Computed values

* β-Si3N4(0001) (6.0 NH2/nm², 6.0 NH/nm²), surface N atom (bonded to 2 H and Si, and to Hf of the adsorbate; 0.1 Å above the adsorbate-free surface's top heavy atom) beside the adsorbed product of the step N-Hf(NMe2)3* + NH3 → N-Hf(NH2)(NMe2)2* + HNMe2 (earlier: Hf(NMe2)4 binds at N-H and loses NMe2 as HNMe2), areal coverage of 0.67 per square nanometer: r2SCAN+rVV10 (remark: the product may have lower forms) shortest bond length N-H 1.01 Å, longest bond length N-H 1.02 Å, bond length N-Si 1.76 Å, bond length N-Hf (to the adsorbate) 2.55 Å
* amorphous 1:4:1 indium-gallium-zinc oxide, In atom (bonded to 6 O; 3.94 Å from the defect) at interstitial H (charge +1; as a hydroxyl; nearest metals Ga at 2.4 Å, Ga at 2.5 Å, Ga at 2.6 Å, Ga at 2.6 Å and In at 2.7 Å): LAK on r2SCAN geometries (remark: such values missed their lab check, which had only other elements; a learned potential made the glass; the sign means little, as η is near 1) quadrupole coupling C_Q of ¹¹⁵In 176 MHz
* amorphous SiO2 with 4.1×10¹⁴ OH/cm², reaction OH* + imidazole → N2C3H3* + H2O, in-plane cell area 1.45 nm², pressure of the gas 10 Pa: transition-state theory on r2SCAN+rVV10 (remark: this method missed its lab check on sticking probabilities; one patch of a glass that a learned potential made; the adsorbed and transition states count from slightly different forms of the surface; the reference surface relaxed to a lower form; the slab has a lower form) Arrhenius activation energy of the reaction from the adsorbed state (250 °C) 1.99 eV, log10 of the prefactor of the reaction from the adsorbed state in s⁻¹ (250 °C) 11.4, log10 of the rate constant of the reaction from the adsorbed state in s⁻¹ (250 °C) -7.8
* amorphous 10:1:1 indium-gallium-zinc oxide, O atom (bonded to 4 In at 2.16 to 2.41 Å), melt-quench model no. 2, without defects: HSE06 on r2SCAN geometries (remark: such values missed their lab check; a learned potential made the glass) quadrupole coupling C_Q of ¹⁷O -1.48 MHz
* gas-phase dissociative electron attachment e⁻ + Hf(SMe)4 → Hf(SMe)3 + SMe⁻: PBE0-D3(BJ)//ωB97X-D3(BJ) (remark: not checked against measurements) thermochemical threshold energy at 0 K 2.25 eV
* TaSi2 (#180), random distribution of Ta on the Si sublattice, 5% of Si sites, equivalent to 3.2 per 100 total lattice sites: r2SCAN on PBEsol geometries rough share of the projected density of states at the Fermi level (on Ta) 85 %, rough share of the projected density of states at the Fermi level (on Si) 15 %
* reactant complex of the gas-phase abstraction Ru(C6H6)(chd) + H → Ru(cyclo[CH2CHCHCHCHCH])(C6H6) + H2, doublet; chd: 1,3-cyclohexadiene: ωB97M-V//ωB97X-D3(BJ) (remark: not checked against measurements) enthalpy at 298 K relative to the separated reactants -77.1 kJ/mol
* the aqueous cleavage of the Si-N bond of Si(NHSiH3)(OSiH3)(OH)-NHSiH3 (a cluster model of silicon oxynitride) by OH⁻, 3 further explicit waters, etchant at 1 mol/L, associative path: ωB97M-V/C-PCM//B3LYP-D4 (remark: this method missed its lab check; the change with temperature is unreliable; ωB97M-V's Si-N barriers are far below those from measured etch rates) log10 of the Eyring rate per bond in s⁻¹ (80 °C, 1 mol/L of etchant) 6.0
* bare TiN(100), tricarbonyl(cycloheptatriene)molybdenum adsorbed on a full inhibitor layer of butylphosphonic acid (bound by BuPO3H2 → PC4H10O3* + ½ H2; 5.6 per nm²), 1.78 nm² cell, gas at 10 Pa: transition-state theory on r2SCAN+rVV10 (remark: not checked against measurements; with estimated vibrations) log10 of the equilibrium fractional coverage by the intact molecule, ignoring reactions (250 °C) -10.7
* SiCO glass without hydrogen (carbon content 9 at.%, represented by Si42C10O64), reaction Si-O + H2O → Si-OH + H-O of one molecule with one Si-O bond, one bond chosen as representative, 1.63 Å long, coordination 4 O at the attacked Si and 2 Si at the leaving O, angle at that O 134°: PBE0-D3(BJ) on r2SCAN+rVV10 geometries (remark: not checked against measurements; the glass is a bond-switching model) energy of the molecule beside the bond before it reacts (relative to the free gas and the empty glass) -0.03 eV
* untwisted double-layer MoS2 with staggered AbA BcB stacking order, under 4 GPa of vertical compressive stress, atomic planes lettered upward, capitals mark anions: HSE06 on r2SCAN+rVV10 geometries (remark: not checked against measurements) valence band maximum relative to the vacuum above (at Γ) -5.709 eV, share of the valence band maximum on layer 1 from the bottom 46 %, share of the valence band maximum on layer 2 from the bottom 54 %, conduction band minimum relative to the vacuum above (at K) -4.361 eV, share of the conduction band minimum on layer 1 from the bottom 100 %, share of the conduction band minimum on layer 2 from the bottom 0.00 %
* (31-44) twin boundary in WC-type WC: LAK + Landauer transport (remark: the same calculation in r2SCAN missed its lab check on pure metals' clean boundaries) specific resistance 6.72 fΩ m², mean electron reflection probability 58.5 %, Landauer conductance per area 0.08705 ×10¹⁵ S/m²
* ZrCl4 adsorbed on amorphous HfO2 with 6.7 OH per nm², coverage 0.84 per nm², intact: r2SCAN+rVV10 (remark: one small patch, and a learned potential made the glass; a bond of the surface opens) deformation energy of the surface 4.32 eV, deformation energy of the adsorbate 3.13 eV, interaction energy of the deformed adsorbate and surface -10.20 eV, nonlocal dispersion term of the adsorption energy -0.61 eV, zero-point energy change on adsorption 0.04 eV, highest harmonic wavenumber of the adsorbate 380 cm-1
* amorphous InGaZnO4 (cooled at 3 K/ps), O atom (bonded to 1 In, 1 Ga and 1 Zn; 3.67 Å from the defect) at an O vacancy (charge +2; the missing O was bonded to 2 In, 1 Ga and 1 Zn; nearest metals In at 2.0 Å, Zn at 2.1 Å, Ga at 2.3 Å, In at 2.8 Å and In at 2.8 Å): LAK on r2SCAN geometries (remark: such values missed their lab check; a learned potential made the glass; includes a lasting rearrangement of the glass) quadrupole coupling C_Q of ¹⁷O 3.53 MHz
* Al_6 cluster on monolayer WSe2, minimum-energy configuration found, non-reacted with the surface: HSE06+D3(BJ)//r2SCAN+rVV10 (remark: the same calculation in r2SCAN+rVV10 missed its lab check; the program warned about an electronic state) binding energy per atom against isolated adatoms (positive if bound) 1.17 eV
* one Mo atom on free-standing monolayer 1T-SnS2 with one S vacancy in the upper face: rev-vdW-DF2 on r2SCAN+rVV10 geometries (remark: the same calculation in r2SCAN+rVV10 missed its lab check; may not be converged) binding energy (at its deepest site, against the free atom, positive if bound) 6.96 eV, energy relative to an adatom on the pristine sheet (at its deepest site) -2.22 eV
* amorphous 1:3:6 indium-gallium-zinc oxide, O atom (bonded to 1 In, 1 Ga and 1 Zn; 3.93 Å from the defect) at interstitial H (charge -1; as a hydroxyl; nearest metals Zn at 2.4 Å, Zn at 2.4 Å, Zn at 2.6 Å, Ga at 2.7 Å and Ga at 2.8 Å): LAK on r2SCAN geometries (remark: such values missed their lab check; a learned potential made the glass; metals trap two of the electrons, and in HSE06 such forms are almost never as stable as charge +1; includes a lasting rearrangement of the glass) quadrupole coupling C_Q of ¹⁷O 4.93 MHz
* an isolated pair of neutral Sn and I atoms, lowest electronic state found, relative to the separate atoms: scalar-relativistic Hartree-Fock (remark: not checked against measurements) interaction energy (2.4 Å apart) -1.046 eV
* AlN(0001) slab in which three of every four top aluminum atoms carry NH2 and the fourth carries NH3, reaction N-H* + Hf(MeCp)2Me(OMe) → N-Hf(MeCp)2Me* + MeOH (with that N pulled off the surface, so that the unit has no bond to the surface; Hf(MeCp)2Me(OMe) = methoxo(methyl)bis(methylcyclopentadienyl)hafnium), in-plane cell area 1.00 nm², pressure of the gas 10 Pa: transition-state theory on r2SCAN+rVV10 (remark: this method missed its lab check on sticking probabilities; a higher saddle may lie on the way; the polar slab has an unscreened field; with estimated vibrations) log10 of the prefactor of the reaction from the adsorbed state in s⁻¹ (250 °C) 12.5, log10 of the rate constant of the reaction from the adsorbed state in s⁻¹ (250 °C) -10.7
* O vacancy with 2 N in place of 2 O beside it near the interface of amorphous Al2O3 on bixbyite In2O3(001), a-Al2O3 side of interface 1, d = 0.1 Å: HSE06 (remark: one site in one model) net spin moment (charge state +2) 0.00 μB
* diamond cubic Si (#227), B(Si)-Au(Si) associate, charge 0, spin 1, about C1 symmetry, nucleus: Si with 3 Si at 2.34 to 2.38 Å and 1 Au at 2.48 Å, 4.06 Å from the atom with the most spin: HSE06 (remark: the ground state is unsure) net spin on the atom (in its Voronoi cell) 0.208 electrons, net s spin on the atom (in its PAW sphere) 0.013 electrons, net p spin on the atom (in its PAW sphere) 0.072 electrons, net d spin on the atom (in its PAW sphere) 0.003 electrons
* near-interface N_O in an a-HfO2/a-InGaZn4O7 stack, a-InGaZn4O7 side of interface 1, d = 2.7 Å: HSE06 (remark: one site in one model; the glass itself may hold the carrier; includes a wider rearrangement of the stack; this method missed its lab check) transition level above valence band of amorphous InGaZn4O7 (+2/0) 1.83 eV
* ZrSi2 (Cmcm), (021) surface, outer planes as cut: Si/Zr/Zr/Si at depths of 0.0/0.7/0.9/1.6 Å, axes: 3.7 × 14.8 × 3.7 Å: RPBE//rev-vdW-DF2 (remark: not checked against measurements) work function 3.71 eV [expt.: ZrSi2 (Cmcm): work function 3.95 eV]
* gas-phase dissociative ionization e⁻ + WO(OMe)2 → WO(OMe)⁺ + OCH3 + 2 e⁻: CCSD(T)//ωB97X-D3(BJ) (remark: not checked against measurements; a ground state's spin is unsure) thermochemical threshold energy at 0 K 12.71 eV